First-principles data

When an O vacancy holding one H in amorphous In-Si oxide (In:Si = 5:1) (charge +1, with H bonded to In at 1.85 Å, In at 1.88 Å, and 2.58 Å from the nearest O) is calculated with r²SCAN (remark: a learned potential made the glass; this method's wavenumbers just missed their lab check), the highest harmonic vibrational frequency of H is 1604 cm⁻¹ and the QTAIM charge of H is -0.44 e.

We ran LAK on r²SCAN geometries on an O atom (bonded to 2 In and 1 Ga; 3.29 Å from the defect) at an O vacancy (charge +2; the missing O was bonded to 1 In, 1 Ga and 2 Zn; nearest metals Zn at 2.4 Å, Zn at 2.4 Å, Ga at 2.6 Å, Zn at 3.3 Å and Ga at 3.4 Å) in amorphous 1:1:2 indium-gallium-zinc oxide (remark: such values missed their lab check; a learned potential made the glass; includes a lasting rearrangement of the glass; the sign means little, as η is near 1) and found that its electric quadrupole coupling constant C_Q of the O-17 nucleus is 3.71 MHz.

We ran CCSD(T)//ωB97X-D3(BJ) on the electron-induced heterolytic cleavage WO2(NH2) → WO(NH2)⁺ + O⁻ in the gas phase (remark: not checked against measurements; a ground state's spin is unsure) and found that its E_th (thermochemical, 0 K) is 13.78 eV.

We ran LC-ωPBE-D3(BJ)/SMD//B3LYP-D4 with no outer waters on the aqueous conversion of [Cu(C4H5NO4)(H2O)]⁻ (T-shaped, singlet, ligand bound by 1 amine N and 1 carboxyl O) to [Cu(C4H5NO4)(H2O)2]⁻ (seesaw, singlet, ligand bound by 1 amine N and 1 carboxyl O) (balanced by liquid water; ligand, in any protonation state: L-aspartate) (remark: not checked against measurements) and found that its standard Gibbs energy change (ΔG°, 25 °C) is 8.0 kJ mol⁻¹.

We ran HSE06 (partly with r²SCAN force constants) + T-matrix and Boltzmann transport on the O vacancy in cassiterite (tin(IV) oxide) (charge +2, no free-carrier scattering, 1e20 defects/cm³, averaged over directions) (remark: the same calculation in r2SCAN missed its lab check on dopants that give free carriers; the defect's scattering is probably a little low; a lower structure may have been missed; this charge state may not be the stable one) and found that its κ_lat at 300 K with boundary scattering (L = 20 nm) is 10.3 W m-1 K-1, its κ_lat at 300 K with boundary scattering (L = 100 nm) is 17.8 W m-1 K-1 and its κ_lat at 300 K with boundary scattering (L = 1000 nm) is 26.8 W m-1 K-1.

When an O atom (bonded to 4 In; 2.84 Å from the defect) at an O vacancy (charge 0; the missing O was bonded to 3 In; nearest metals In at 1.5 Å, In at 2.1 Å, In at 2.5 Å, Zn at 2.8 Å and Zn at 3.3 Å) in amorphous In-Ga-Zn oxide (In:Ga:Zn = 4:2:3) is calculated with r²SCAN (remark: not checked against measurements; a learned potential made the glass; with the core hole its sign may differ), the O 1s XPS binding energy shift (initial-state approximation) referenced to the mean of all O sites in the defect-free film is 0.43 eV and the initial-state ΔBE(O 1s) vs. the same atom without the defect is 0.07 eV.

When a Ga vacancy defect complexed with N-site F in wurtzite gallium mononitride (charge +2, spin 3/2, about Cs symmetry, nucleus: N with 3 Ga at 1.93 to 1.94 Å, with the most spin, mean of 3 alike) is calculated with PBEsol on HSE06 geometries (remark: a state with opposed spins is lower; the ground state is unsure), the isotropic part of the nitrogen-14 hyperfine tensor is 7.70 MHz, the nitrogen-14 anisotropic hyperfine parameter (A∥ − a)/2 is 10.1 MHz, the ¹⁴N NQCC is 2.84 MHz and the spin-up minus spin-down electron count in the atom's Voronoi cell is 0.698 electrons.

We ran PBE0-D3(BJ) on r²SCAN+rVV10 geometries on one HCl molecule in hydrogenated amorphous silicon (a-Si:H) containing 10% hydrogen (H12Si108 supercell) (at one cell's lowest site, centred 2.2 Å from the nearest atom of the undisturbed glass, closest contact H to H 2.34 Å) (remark: not checked against measurements; a learned potential made the glass; for the intact gas, which may also react with the glass) and found that its ΔE_sol (free gas → dissolved state, negative if exothermic) is -0.06 eV.

We ran HSE06 on r²SCAN geometries on an O atom (bonded to 1 In, 1 Ga and 1 Zn; 3.67 Å from the defect) at interstitial H (charge -1; as H on metal; nearest metals Ga at 1.5 Å, Ga at 3.6 Å, Ga at 3.6 Å and Zn at 3.9 Å) in amorphous InGaZnO4 of low density (4.75 g/cm³) (remark: such values missed their lab check; a learned potential made the glass; usually not the lowest form at this charge) and found that its electric quadrupole coupling constant C_Q of the O-17 nucleus is 3.62 MHz.

When Si-site Ge complexed with N-site C in beta-trisilicon tetranitride (charge +1, on the N site with 3 Si at 1.73 Å, atom: Ge with 3 N at 1.82 to 1.83 Å and 1 C at 1.95 Å, part of the defect) is calculated with HSE06 ΔSCF on r²SCAN geometries (remark: such values missed their lab check), the Ge 2p XPS chemical shift vs. Ge on the Si site (q = 0) is 0.29 eV.

When gaseous CoMe(CO)⁺ (quartet, cation of: carbonyl(methyl)cobalt) is calculated with B2GP-PLYP-D3(BJ)//ωB97X-D3(BJ) (remark: the doublet is spin-contaminated, so the true gap may differ much), the change in electronic energy from quartet to doublet is 0.01 eV.

We ran PBE0-D3(BJ)//ωB97X-D3(BJ) on the gas-phase dissociative electron attachment e⁻ + SiOClBr → SiOCl + Br⁻ (remark: not checked against measurements) and found that its E_th (thermochemical, 0 K) is 0.31 eV.

We ran transition-state theory on r²SCAN+rVV10 on the etch step *WBr + *Br → WBr2(g) (the W is an adatom, and takes Br from the terrace) on W(110) + 3.5 Br nm⁻² (terrace) (1.13 nm² cell) (remark: not checked against measurements; a higher saddle may lie on the way; the products lie above the transition state) and found that its decimal logarithm of the rate constant for surmounting the barrier (s⁻¹) at T = 25 °C is 4.4, its decimal logarithm of the rate constant for surmounting the barrier (s⁻¹) at T = 250 °C is 8.0 and its decimal logarithm of the rate constant for surmounting the barrier (s⁻¹) at T = 600 °C is 9.9.

When gaseous RhF4 (name: rhodium tetrafluoride) is calculated with CCSD(T)//ωB97X-D3(BJ) (remark: not checked against measurements; a ground state's spin is unsure), the ionization energy (adiabatic) is 12.35 eV.

We ran PBE0-D3(BJ)//ωB97X-D3(BJ) on the ScI + I channel of gas-phase ScI2 dissociation (remark: not checked against measurements; a ground state's spin is unsure) and found that its bond cleavage energy at 0 K is 3.62 eV.

When Al(C2H5)I* → AlI* + C2H5* on Al-terminated γ-TiAl(110) is calculated with harmonic transition-state theory on RPBE//rev-vdW-DF2, the log10 k_fwd (s⁻¹) at 200 °C is 7.7, the log10 k_fwd (s⁻¹) at 300 °C is 8.5, the log10 k_fwd (s⁻¹) at 400 °C is 9.0 and the log10 of the reverse rate coefficient in s⁻¹ per surface site at 300 °C, for unit coverages of the reacting species is 10.3.

We ran DD-RSH-CAM on Mg-site Sc in cubic magnesium monoxide (MgO) [Fm-3m] (remark: this method missed its lab check on levels) and found that its E_ZPL (hole capture, initial charge 0) is 7.72 eV, its relaxation energy for hole capture in charge state 0 is 1.38 eV, its average vibrational quantum for hole capture by a center of charge 0 is 79 meV, its Huang–Rhys factor S (lower bound, hole capture, q = 0) is 17.3, its classical barrier ΔE_b for non-radiative hole capture in the 0 charge state is 7.30 eV and its PL peak position for radiative hole capture by the 0 charge state is 6.34 eV.

When an N atom (bonded to 2 H and N, and to Mo of the surface; one of 2 alike) of intact adsorbed N2H4 on bare (110)-oriented molybdenum surface (coverage 0.89 per nm²) is calculated with r²SCAN on r²SCAN+rVV10 geometries, the initial-state Bader charge of N (no core hole) is -0.86 e, the Bader charge on core-ionised N, counting the hole's positive charge is -1.07 e and the core-hole-induced increase in the adsorbate's Bader electron count (overestimates CT) is 0.69.

We ran r²SCAN+rVV10 on the reaction O-GaMe2* + H2O → O-GaMe(OH)* + CH4 (co-reactant's ligand exchange; following O-H* + GaMe3 → O-GaMe2* + CH4; the grafted Ga is bonded to one O and one OH of the surface) on α-cristobalite SiO2(101) terminated by 4.9 non-geminal single silanol groups per nm² (1.63 nm² cell) and found that its Ga-O bond length of the newly formed bond in the product is 1.79 Å and its H-O bond length of the newly formed bond in the product is 0.99 Å.

We ran r²SCAN+rVV10 on PH3 adsorbed on monolayer WSe2 (freestanding) (coverage 0.66 per nm², intact) and found that its Q_Bader(adsorbate), net is 0.00 e and its VL shift upon adsorption is -0.10 eV.

When the second transition state in the aqueous cleavage of the Si-H bond of Si(GeH3)(OH)2-H (a cluster model of SiGe) by OH⁻ (3 further explicit waters, etchant at 1 mol/L, associative path; at this point: Si-H breaks and H transfer) is calculated with B3LYP-D4/C-PCM, the d(Si–H) for the bond to the leaving group is 2.273 Å and the imaginary-mode frequency ν_i (magnitude) is 338 cm⁻¹.

We ran transition-state theory on r²SCAN+rVV10 on the reaction Si-H + H2S → Si-SH + H2 of one molecule with one Si-H bond in amorphous SiCN:H with a hydrogen content of 39 at.% (simulation cell Si36N22C28H54) (at one 1.5 Å bond picked as typical, with the attacked Si bonded to 1 H, 1 N and 2 C, and the leaving H to 1 Si) (remark: not checked against measurements; the glass is a bond-switching model; may be several orders of magnitude too high; no tunnelling or back reaction) and found that its decadic logarithm of the rate coefficient in s⁻¹ for a molecule in the site neighbouring the bond at 25 °C is -23.6 and its log10 of the rate in s⁻¹, normalized per bond, at the equilibrium gas loading for 1 bar and 25 °C is -23.8.

When the reaction MoOCl4 → MoOCl3* + Cl* on Co (0001), bare (0.84 nm² cell) is calculated with rev-vdW-DF2//r²SCAN+rVV10 (remark: r2SCAN+rVV10 missed its lab check on barriers; a lower path may exist; its electronic state is in doubt; the adsorbed molecule has a nearly broken bond), the ΔE‡ (from the adsorbed state) is 0.18 eV.

When the gas-phase dissociative electron attachment e⁻ + Ru(CO)4(thf) → Ru(CO)3(thf)⁻ + CO (thf: tetrahydrofuran) is calculated with r²SCAN-D4//ωB97X-D3(BJ) (remark: not checked against measurements), the E_th (thermochemical, 0 K) is 0.30 eV.